{"compound": "KTe₃", "space_group": "Cmcm", "method": "PBE", "magnetization M [μ_B/atom]": 0.00}
{"compound": "Hg₂Ge₂O₅", "space_group": "C2", "method": "r2SCAN with independent particles and HSE06's gap, where absorption reaches 1 per μm", "remark": "by direct transitions alone, 0.28 eV above the indirect gap", "optical absorption edge taken at α = 1 μm⁻¹ [eV]": 3.97}
{"compound": "RbAg₃Nb₄O₁₂", "space_group": "Pm", "method": "r2SCAN", "crystal density [g cm⁻³]": 6.35, "E_hull (compound itself excluded from the hull) [meV per atom]": 38, "cohesive energy [eV per atom]": 5.68}
{"compound": "Lu₂IrH₂", "space_group": "I4/mmm", "method": "r2SCAN+rVV10", "volume per atom [Å³ per atom]": 13.5}
{"compound": "Lu(BF₄)F₂", "space_group": "P4̄", "method": "r2SCAN", "E_form [eV per atom]": -3.66}
{"compound": "Cr₂SeS₂", "space_group": "C2/c", "system": "transition: Curie", "method": "r2SCAN fit to orders, Monte Carlo", "Curie temperature from energy mapping [K]": 277}
{"compound": "Mg₄Pt₄Ag₂Ge₅", "space_group": "I4̄", "method": "PBEsol", "E_form [eV per atom]": -0.37}
{"compound": "Pb₂Bi", "space_group": "I4/mmm", "method": "r2SCAN", "magnetization M [μ_B/atom]": 0.00}